{"formula": "rhombohedral Sn2GeSi3N8", "sg": "R3m, no. 160", "case": "neutral N vacancy (next to 1 Ge and 3 Si), 28-atom cell, from the pure elements", "xc": "GAM", "remark": "doubtful: it includes the strain energy of another functional's geometry", "formation energy [eV]": 2.50}
{"formula": "Pt3Au", "sg": "R-3m", "case": "neutral C interstitial, 36-atom cell, Pt-rich", "xc": "r2SCAN meta-GGA", "formation energy [eV]": 1.70}
{"formula": "ZrP2O6F2", "case": "neutral P vacancy in a sheet, 33-atom cell, from the pure elements", "xc": "r2SCAN meta-GGA", "formation energy [eV]": 13.41}
{"formula": "orthorhombic InBPAs", "sg": "Pmm2, no. 25", "case": "neutral P on the B site, 32-atom cell, from the pure elements", "xc": "HSE06 hybrid DFT", "remark": "doubtful: it includes the strain energy of another functional's geometry", "formation energy [eV]": 0.51}